At the HSE06 level, Se on Si's site next to interstitial Ni in diamond cubic Si (Fd-3m) (in its lowest form at each charge) (remark: it may have changed its form) shows a change in formation energy at -2% biaxial strain in the (001) plane in the most favourable orientation (charge 0) of -90 meV.